## ordered GaSe0.25S0.75 (Cm, No. 8)
PBEsol+D3(BJ) results
hole mass (harmonic mean over directions): 0.372 m_e

## Ni2In3, (0001) film, about 11 Å thick
PBEsol+SOC results
density of states within about 0.2 eV of the Fermi level: 0.469 states/eV per atom

## 4H-SnS2 (P63mc, No. 186), freestanding sheet, 5 layers
LDA results
remark: doubtful
electron affinity: 5.70 eV
experimental value: SnS2 (P-3m1): electron affinity 4.16 eV (single crystal, 300 K, slight surface contamination, possible band bending, XPS and IPES)

## Ga4Bi3Sb (I4mm), Ge substituting for Bi (site 2 of 2), 1 in 12
PBE results
remark: doubtful
density of states within about 0.4 eV of the Fermi level: 0.344 states/eV per atom

## Cd3SSe2(1 0 0) slab (Imm2, No. 44), 8.6 Å film
PBEsol results
ionization energy: 5.86 eV

## SiGe3N4O2 (P1, No. 1), V(Ge)⁰ center (site 3 of 3), 30-atom cell
PBEsol results
remark: doubtful: the moment doesn't fit the electron count, so bands are partly filled on this k-mesh
net spin moment of the cell: 2.926 μB
largest spin moment on one atom: 0.648 μB

## ordered Hf0.5Zr0.5C(10-10) slab (R-3m, No. 166), 4.7 Å film
PBE results
density of states within about 0.2 eV of the Fermi level: 0.841 states/eV per atom

## hafnium platinum silicide (HfPtSi) (Pnma, No. 62)
PBE results
formation energy: -1.10 eV per atom